First-principles data

Calculations on the tetragonal AlB2N2P(100) surface (I-4m2, #119) (4.5 Å thick layer) with r2SCAN+D3(BJ)-ATM yield a work function φ of 4.86 eV. Calculations on Ni substituting for Mn in Rb2MnF5 (P4/mmm) (1 in 4) with r2SCAN+rVV10 (remark: doubtful: the cell isn't fully relaxed) yield a M_tot per cell of 2.333 Bohr magnetons and a highest spin moment of any atom of 3.368 Bohr magnetons. With r2SCAN meta-GGA, we obtain for the trigonal PdNi3GeSi(11-20) surface (P3m1, #156) (7.9 Å thick layer) a work function φ of 4.96 eV. With r2SCAN meta-GGA, we obtain for Ga-site Ge (site 2 of 8) in trigonal Ga8P5As3 (P3m1, #156) (1/24 substitution) a lattice parameter a of 3.909 angstrom, a lattice parameter c of 25.66 angstrom, a ⟨d⟩ from the doped site to its 4 NNs of 2.423 angstrom and a change in cell volume per atom of 0.300 %.